Computed values

KLiO$_{4}$Zn$_{3}$ (space group Cm) / MACE-MPA-0+D3(BJ) (machine-learned potential) / cell volume per atom: 12.5 Å^3/atom
CCl$_{3}$F$_{3}$Ge (space group C2/m), +3% uniaxial deformation along [100] / HSE06+D3 / cell volume per atom: 23.3 Å^3/atom